Calculated properties

## SrAs (space group P-62m, no. 189), at T = 600 K
r2SCAN+rVV10 results
median free path (heat carriers): 13 nm
median speed (heat carriers): 2.2 km/s
median lifetime (heat carriers): 5.6 ps

## Gd5Ru2O12 (space group C2/m, no. 12), at T = 600 K
r2SCAN results
median free path (heat carriers): 31 nm
median speed (heat carriers): 2.8 km/s
median lifetime (heat carriers): 8.9 ps

## CuScZrS4 (space group Imma, no. 74), at T = 300 K
r2SCAN results
median free path (heat carriers): 110 nm
median speed (heat carriers): 2.9 km/s
median lifetime (heat carriers): 28 ps

## AcOCl (space group P4/nmm, no. 129), at T = 300 K
r2SCAN results
median free path (heat carriers): 15 nm
median speed (heat carriers): 2.0 km/s
median lifetime (heat carriers): 9.8 ps

## Cr2Se3 (space group P-31c, no. 163), at T = 300 K
r2SCAN results
median free path (heat carriers): 51 nm
median speed (heat carriers): 2.4 km/s
median lifetime (heat carriers): 19 ps

## LuSF (space group R-3m, no. 166), at T = 600 K
r2SCAN results
median free path (heat carriers): 16 nm
median speed (heat carriers): 2.2 km/s
median lifetime (heat carriers): 5.9 ps

## TaSe3 (space group P2_1/m, no. 11), at T = 300 K
r2SCAN+rVV10 results
median free path (heat carriers): 64 nm
median speed (heat carriers): 2.1 km/s
median lifetime (heat carriers): 30 ps

## Sc3GaO6 (space group Cmc2_1, no. 36), at T = 600 K
r2SCAN results
median free path (heat carriers): 8.2 nm
median speed (heat carriers): 3.9 km/s
median lifetime (heat carriers): 1.8 ps

## tetragonal spinel MgMn2O4, at T = 600 K
r2SCAN+U results
median free path (heat carriers): 42 nm
median speed (heat carriers): 3.8 km/s
median lifetime (heat carriers): 8.1 ps

## La2ScCrS6 (space group P2_1/c, no. 14), at T = 300 K
r2SCAN results
median free path (heat carriers): 40 nm
median speed (heat carriers): 2.6 km/s
median lifetime (heat carriers): 14 ps

## Ce4N2Se3 (space group C2/c, no. 15), at T = 600 K
r2SCAN results
median free path (heat carriers): 13 nm
median speed (heat carriers): 2.1 km/s
median lifetime (heat carriers): 5.2 ps

## AcCl3 (space group P6_3/m, no. 176), at T = 600 K
r2SCAN+rVV10 results
median free path (heat carriers): 14 nm
median speed (heat carriers): 1.8 km/s
median lifetime (heat carriers): 5.8 ps

## Cd4SeS3 (space group Pmn21), at 300 K
r2SCAN+rVV10 results
median free path (heat carriers): 160 nm
median speed (heat carriers): 1.7 km/s
median lifetime (heat carriers): 92 ps

## BaSrSiO4 (space group P2_12_12_1, no. 19), at T = 300 K
r2SCAN results
median free path (heat carriers): 14 nm
median speed (heat carriers): 2.6 km/s
median lifetime (heat carriers): 4.9 ps

## inverse trirutile Cr2MoO6, at T = 300 K
r2SCAN+U results
median free path (heat carriers): 72 nm
median speed (heat carriers): 4.2 km/s
median lifetime (heat carriers): 15 ps

## huntite-type NdAl3(BO3)4, at T = 600 K
r2SCAN results
median free path (heat carriers): 9.1 nm
median speed (heat carriers): 3.3 km/s
median lifetime (heat carriers): 2.5 ps

## BiNiO(AsO4) (space group P-1, no. 2), at T = 600 K
r2SCAN+U results
median free path (heat carriers): 23 nm
median speed (heat carriers): 2.3 km/s
median lifetime (heat carriers): 9.1 ps

## LuNbO4 (space group P2/c, no. 13), at T = 600 K
r2SCAN results
median free path (heat carriers): 9.7 nm
median speed (heat carriers): 2.8 km/s
median lifetime (heat carriers): 3.0 ps

## Ba2Hf3O8 (space group C2/m, no. 12), at T = 600 K
r2SCAN results
median free path (heat carriers): 26 nm
median speed (heat carriers): 2.3 km/s
median lifetime (heat carriers): 9.2 ps

## ZnAlPSe (space group R3m), at 600 K
r2SCAN results
median free path (heat carriers): 55 nm
median speed (heat carriers): 2.9 km/s
median lifetime (heat carriers): 21 ps

## Ag3VSe4 (space group P-43m, no. 215), at T = 300 K
r2SCAN+rVV10 results
median free path (heat carriers): 36 nm
median speed (heat carriers): 1.3 km/s
median lifetime (heat carriers): 23 ps

## SrSb2O6 (space group P63/mcm), at 600 K
r2SCAN results
median free path (heat carriers): 20 nm
median speed (heat carriers): 2.9 km/s
median lifetime (heat carriers): 7.3 ps

## Mg2CoV2O8 (space group Cmce), at 600 K
r2SCAN+U results
median free path (heat carriers): 17 nm
median speed (heat carriers): 3.8 km/s
median lifetime (heat carriers): 5.0 ps

## HfB12 (space group Fm-3m, no. 225), at T = 300 K
r2SCAN results
median free path (heat carriers): 4.7 nm
median speed (heat carriers): 4.6 km/s
median lifetime (heat carriers): 0.78 ps